Within r²SCAN, CsI in Fm-3m is found to have a density ρ of 3.65 g/cm³ and an E_coh of 2.74 eV/atom. In experiments on CsI (CsCl type, Pm-3m), the density is 4.51 g/cm³. In experiments on CsI (Pm-3m), the cohesive energy is 534 kJ/mol (heats of formation).